Task: estimate the DFT-r2SCAN result for Y2Sc2CBi2 (I4/mmm).
Answer: imaginary part of the interband dielectric function at 3 eV 13 and imaginary part of the interband dielectric function at 5 eV 11

Q: What does DFT-r2SCAN give for YbAl2Se4 (Cccm)?
A: The theoretical lowest direct bandgap is 0.90 eV and the theoretical SOC-corrected band gap is 0.42 eV.

Q: What does DFT-r2SCAN give for Ti4C (R-3m)?
A: The number of 3d electrons per titanium atom in filled states is 2.9, the centroid of the occupied Ti 3d PDOS (EF = 0) is -1.47 eV, the number of 2p electrons per carbon atom in filled states is 3.4 and the centroid of the occupied C 2p PDOS (EF = 0) is -3.47 eV.

Task: estimate the DFT-r2SCAN result for VMn2B4 (Immm).
Answer: Bader partial charge averaged over V sites 1.33 e, Bader partial charge averaged over Mn sites 0.71 e and Bader partial charge averaged over B sites -0.69 e

Task: estimate the DFT-r2SCAN result for Hf3Pd (Cmcm).
Answer: EFG Vzz (Pd) 13.5 ×10²¹ V/m², η of the EFG at Pd 0.26, magnitude of CQ(Pd) 215 MHz and highest zero-field quadrupole resonance frequency of the Pd nuclei 63.8 MHz

Task: estimate the DFT-r2SCAN result for Zr4AlAs (P4/mcc).
Answer: atomic volume 20 Å³/atom

Task: estimate the r2SCAN+rVV10 result for CsMnSe2 (Immm).
Answer: net magnetization 0.0 μ_B/atom

Q: What does DFT-r2SCAN give for SrCu2Ge2 (I4/mmm)?
A: The N_4d(EF) of Sr in states/(eV·Sr atom) is 0.28, the N_3d(EF) of Cu in states/(eV·Cu atom) is 0.13, the N_4s(EF) of Ge in states/(eV·Ge atom) is 0.037 and the N_4p(EF) of Ge in states/(eV·Ge atom) is 0.40.